Calculated properties

compound & system & method & O-Zn distance of the newly formed bond in the product [Å] \\
\hline
ZnF$_2$(110) with a single extra ZnF$_2$ formula unit & ligand transfer F* + Sn(acac)2 → acac* + SnF(acac), which hands acac to the added Zn atom (originally bonded to 5 F), 1.65 nm² cell & r²SCAN+rVV10 & 1.90 \\